First-principles data

## Si0.5Ge0.5(100)-(2×1), with one H on each dimer atom versus amorphous HfO2 with 6.7 OH per nm², initial uptake of tetrakis(dimethylamido)hafnium after the inhibitor (dimethylamino)trimethylsilane (100 Pa; a full layer wherever it stays), p_precursor = 10 Pa
transition-state theory on rev-vdW-DF2//r2SCAN+rVV10 (no better than guessing on published processes) results
remark: this method missed its lab check on sticking probabilities; first steps on ideal surfaces, not a film's selectivity; one patch of a glass that a learned potential made; the limits are for a further step that takes 1 s or no time; this approach missed its lab check on selectivity; uptake on H-terminated SiGe may be too low; uptake on HfO2 is rough
low end of the range for log10 of the rate of uptake on H-capped SiGe normalised to that on HfO2 at 150 °C: 4.3
low end of the range for log10 of the rate of uptake on H-capped SiGe normalised to that on HfO2 at 250 °C: 4.4
upper bound on log10 of the uptake rate ratio of H-terminated SiGe to HfO2 at 150 °C: 17.2
upper bound on log10 of the uptake rate ratio of H-terminated SiGe to HfO2 at 250 °C: 14.7